First-principles data

According to PET-OMat-S (machine-learned potential), LiNiScSi (F-43m, No. 216) has a longitudinal sound velocity v_l (polycrystalline) of 7.055 km s⁻¹, a polycrystalline shear wave velocity of 4.178 km s⁻¹ and a Θ_D (elastic) of 582.3 K.